{"formula": "HfSiO4", "sg": "I41/amd", "case": "He migration by the interstitial mechanism, path: the lowest for long-range travel along one line, charge 0", "xc": "DFT-PBEsol", "remark": "not checked against measurements", "lowest eigenvalue of the saddle-point elastic dipole tensor relative to the orientation-averaged ground state (positive for lattice expansion) [eV]": -0.9, "second-largest eigenvalue of the migration dipole tensor P_sad − ⟨Pgs⟩, ground state averaged over its orientations, positive sign for dilation [eV]": -0.1, "largest principal value of the saddle-point elastic dipole tensor relative to the orientationally averaged ground-state dipole tensor (positive for lattice expansion) [eV]": 1.9}
{"formula": "GaP", "case": "Br_i migration, path: the lowest for long-range travel, charge +1", "xc": "DFT-PBEsol", "remark": "not checked against measurements", "lowest eigenvalue of the saddle-point elastic dipole tensor relative to the orientation-averaged ground state (positive for lattice expansion) [eV]": -0.9, "second-largest eigenvalue of the migration dipole tensor P_sad − ⟨Pgs⟩, ground state averaged over its orientations, positive sign for dilation [eV]": -0.1, "largest principal value of the saddle-point elastic dipole tensor relative to the orientationally averaged ground-state dipole tensor (positive for lattice expansion) [eV]": 7.7}
{"formula": "θ-Al2O3", "sg": "C2/m", "case": "Ni migration by the interstitial mechanism, path: the lowest for long-range travel along one line, charge +2", "xc": "DFT-r2SCAN", "remark": "a rival form or path lies close; the supercell may bias an open shell's anisotropy; not checked against measurements", "lowest eigenvalue of the saddle-point elastic dipole tensor relative to the orientation-averaged ground state (positive for lattice expansion) [eV]": -10.9, "second-largest eigenvalue of the migration dipole tensor P_sad − ⟨Pgs⟩, ground state averaged over its orientations, positive sign for dilation [eV]": 3.7, "largest principal value of the saddle-point elastic dipole tensor relative to the orientationally averaged ground-state dipole tensor (positive for lattice expansion) [eV]": 9.5}
{"formula": "BN", "sg": "F-43m", "case": "Fe_i migration, path: the lowest for long-range travel, charge 0", "xc": "DFT-HSE06", "remark": "a rival form or path lies close; not checked against measurements", "lowest eigenvalue of the saddle-point elastic dipole tensor relative to the orientation-averaged ground state (positive for lattice expansion) [eV]": -22.8, "second-largest eigenvalue of the migration dipole tensor P_sad − ⟨Pgs⟩, ground state averaged over its orientations, positive sign for dilation [eV]": 7.6, "largest principal value of the saddle-point elastic dipole tensor relative to the orientationally averaged ground-state dipole tensor (positive for lattice expansion) [eV]": 23.2}